* CuIr$_2$Ta in P4/mmm, no. 123, neutral point defect Ta$_{Cu}$, 32-atom cell, from the pure elements: PBEsol formation energy E$_f$ 0.00 eV
* ZnRu$_2$Cr(110) in P4/mmm, no. 123, 8.1 Å film: PBEsol workfunction 4.92 eV
* Mg2ScBiO6 in R3: LC-ωPBE theoretical HOMO-LUMO gap 9.532 eV
* SnAu$_2$BaS$_4$ in I222, no. 23: HSE06 V/N 27.2 Å³/atom
* PtSe$_4$ in P2$_1$/c, no. 14, free-standing 2D crystal, 2 layers: LDA theoretical E$_{gap}$ 0.00 eV
* AlRu$_3$NbTi(010) in Amm2, no. 38, 6.4 Å film: rMS-RPBEl (remark: doubtful: it includes the strain energy of another functional's geometry) surface formation energy 2.67 J m-2
* ZnRhSb(110) in F$\bar{4}$3m, no. 216, 4.3 Å film: HSE06 (remark: doubtful) DOS near E$_F$ (about ±0.2 eV) 0.601 states/eV per atom
* Ta$_2$Hf$_6$C$_5$N$_3$ in Pm, no. 6, neutral point defect V$_{N}$ (site 2 of 3), 32-atom cell, from the pure elements: PBEsol formation energy E$_f$ 2.25 eV
* In$_5$Ag, film, in (110) orientation,, about 9 Å thick: LDA workfunction 4.26 eV
* Tl$_2$BaS$_2$ in R$\bar{3}$m, no. 166, point defect Zn$_{Tl}$, 1 in 14: MACE-MPA-0 (machine-learned potential) (remark: doubtful: it includes the strain energy of another functional's geometry) energy of substitution 0.84 eV
* MnCa$_5$Se$_6$ in C2/m, no. 12, point defect As$_{Se}$ (site 2 of 2), 1 in 18: LDA net μ$_{spin}$ per cell 14 Bohr magnetons, largest on-site spin moment 4.733 Bohr magnetons
* CaSr$_5$ in Pmmn, no. 59, point defect Zr$_{Ca}$, 1 in 4: PBEsol theoretical HOMO-LUMO gap 0.000 eV
* HgCd$_2$SeTe$_2$ in C2, no. 5, neutral point defect V$_{Hg}$, 24-atom cell, from the pure elements: TM (remark: doubtful: it includes the strain energy of another functional's geometry) formation energy E$_f$ 1.54 eV
* Bi$_3$SbSe$_6$ in P2$_1$/m, no. 11: PBEsol (remark: doubtful) hole effective mass (harmonic mean over directions) 0.388 m0
* Cs$_2$GeF$_2$Br$_3$Cl in Fmm2, no. 42: r2SCAN (remark: doubtful: the cell and its end members may not have kept one structure) energy of mixing ΔE$_{mix}$ (reference states: Cs$_2$GeF$_2$Cl$_4$ and Cs$_2$GeF$_2$Br$_4$, both in space group I4/mmm) 2.321 meV per atom
* ordered MoS$_{1.5}$Te$_{0.5}$ in Pmc2$_1$, no. 26, neutral point defect Mo$_{Te}$, 24-atom cell: TM net μ$_{spin}$ per cell 2 Bohr magnetons, largest on-site spin moment 1.769 Bohr magnetons
* CsCl-type AgLa(110) in Pm$\bar{3}$m, no. 221, 15.9 Å film: WC (remark: doubtful: it includes the strain energy of another functional's geometry) surface formation energy 0.84 J m-2
* Hf5TiN6 in R32, Na substituting for Hf (site 1 of 2), 1 in 20: PBEsol DOS near E$_F$ (about ±0.4 eV) 0.265 states/eV per atom
* RuMo$_5$Nb$_6$ in Immm, no. 71: PBEsol incompressibility 237 GPa
* Ta$_2$ScLuO$_8$ in P2, no. 3, point defect Zr$_{Ta}$ (site 2 of 2), 1 in 4: r2SCAN energy of substitution 1.49 eV
* InHf$_2$C in R3m, no. 160: PBEsol formation enthalpy -0.75 eV atom⁻¹
* Nb$_4$B$_2$SnGe in P$\bar{6}$m2, no. 187, neutral point defect V$_{Ge}$, 32-atom cell: PBEsol DOS near E$_F$ (about ±0.4 eV) 0.495 states/eV per atom
* Hf4TiN5 in I4/m, (110) surface, 5.0 Å film: HSE06 theoretical E$_{gap}$ 0.00 eV
* RuGeSi in P4/nmm, (001) surface, 5.4 Å film: mBEEF workfunction 5.12 eV
* ZrSeTe in P2$_1$/m, no. 11, free-standing 2D crystal, 2 layers: optB86b-vdW workfunction 5.16 eV
* AuNb$_5$(100) in Cmmm, no. 65, 6.9 Å film: PBEsol DOS near E$_F$ (about ±0.2 eV) 1.267 states/eV per atom
* Ag$_6$Au$_2$Mn(001) in C2/m, no. 12, 12.1 Å film: HSE06 total magnetic moment per atom 0.53 μB/atom
* Ga$_4$ZnCu$_3$Ca$_2$ in P$\bar{4}$m2, no. 115, neutral point defect V$_{Ga}$ (site 1 of 3), 30-atom cell, from the pure elements: r2SCAN+D3(BJ) (remark: doubtful: it includes the strain energy of another functional's geometry) formation energy E$_f$ 1.76 eV
* SnGeS$_3$ in P2$_1$/c, no. 14: r2SCAN-L (remark: doubtful: it includes the strain energy of another functional's geometry) formation enthalpy -0.46 eV atom⁻¹
* GaZnAu$_2$Sr in I$\bar{4}$m2, no. 119: r2SCAN+SOC DOS near E$_F$ (about ±0.4 eV) 0.427 states/eV per atom
* Heusler SnPd$_2$Ti in Fm$\bar{3}$m, no. 225, point defect Co$_{Pd}$, 1 in 16: r2SCAN a 6.404 Å, average distance from the impurity site to the 8 nearest atoms 2.596 Å, lattice volume change on a per-atom basis -0.681 %
* AlV$_2$C, film, in (11$\bar{2}$0) orientation,, about 7 Å thick (on the ordered crystal's own axes), with In for the outermost Al: HSE06 theoretical E$_{gap}$ 0.00 eV